Calculated properties

intermetallic Sc4Co3 in #166 (in the unit cell of Sc4Ir3) was studied in DFT (PBEsol), where its mean density of states in a window of roughly ±0.2 eV centred on EF equals 0.699 states/eV per atom, its arithmetic mean of the Voigt and Reuss shear moduli equals 29.79 GPa, its modulus of elasticity (Hill average) equals 77.08 GPa, its elastic stiffness c11 equals 105.1 GPa, its elastic stiffness c12 equals 40.02 GPa and its elastic stiffness c13 equals 49.20 GPa.
ZrPt2S2Se4 in #164 was studied in rev-vdW-DF2, where its mean density of states in a window of roughly ±0.2 eV centred on EF equals 0.162 states/eV per atom.
Within HSE12s, P in #166 (initially R-3m) is found to have a mean density of states in a window of roughly ±0.2 eV centred on EF of 0.100 states/eV per atom.
Within PBEsol+SOC, LaAu4Ag in F-43m is found to have a mean density of states in a window of roughly ±0.2 eV centred on EF of 0.512 states/eV per atom.
Within DFT-LDA, intermetallic PdCuSn4 in #123 (uniaxially strained by -0.75% along [001]) is found to have a mean density of states in a window of roughly ±0.2 eV centred on EF of 0.358 states/eV per atom.
Y3CoTe in P21/m (+3% shear strain between [010] and [100]) was studied in HSE12s (remark: doubtful: the cells may differ in a second way, such as a distortion that only some of them made, so their differences needn't come from the stated change), where its mean density of states in a window of roughly ±0.2 eV centred on EF equals 0.432 states/eV per atom, its total energy per atom referenced to zero strain equals -6.602 meV/atom and its shear stress σs equals 0.445 GPa.
Within DFT-LDA, ordered CuSn0.5Ge0.5O3 in #25 ((001) biaxial strain, ε = -1%) is found to have a mean density of states in a window of roughly ±0.2 eV centred on EF of 0.467 states/eV per atom.
Y3HfO (yttrium hafnium oxide) in #221 was studied in LAK, where its mean density of states in a window of roughly ±0.2 eV centred on EF equals 1.324 states/eV per atom.
Within BLYP, HfCuIr2Co2Al2 in P-4m2 (+3% biaxial strain in the (001) plane, other dimensions held) is found to have a mean density of states in a window of roughly ±0.2 eV centred on EF of 0.407 states/eV per atom.
LaCuGe (lanthanum copper germanide) in #187 was studied in WC, where its mean density of states in a window of roughly ±0.2 eV centred on EF equals 0.688 states/eV per atom and its mean carrier speed at the Fermi energy equals 2.539 10⁵ m/s.
Within revTPSS, TiCd3 in Pmmn is found to have a mean density of states in a window of roughly ±0.2 eV centred on EF of 0.922 states/eV per atom.
NiPtAgCuAl4 in Pmm2 was studied in DFT-LDA, where its mean density of states in a window of roughly ±0.2 eV centred on EF equals 0.273 states/eV per atom.
Within TPSS, Hf2WRu3Si3 (hafnium tungsten ruthenium silicide) in #38 is found to have a mean density of states in a window of roughly ±0.2 eV centred on EF of 0.564 states/eV per atom.
Within WC, Hg2BeTe3 in P-3m1 is found to have a mean density of states in a window of roughly ±0.2 eV centred on EF of 0.526 states/eV per atom.
Within r2SCAN+SOC, intermetallic TiMnRh2 in #123 (remark: not the ground state) is found to have a mean density of states in a window of roughly ±0.2 eV centred on EF of 0.404 states/eV per atom, a largest on-site spin moment of 3.912 μB and a max. abs. orbital moment on a single atom of 0.019 μB.
Within r2SCAN meta-GGA, intermetallic V4Al in #69 (in the unit cell of Nb4Al) is found to have a mean density of states in a window of roughly ±0.2 eV centred on EF of 1.595 states/eV per atom.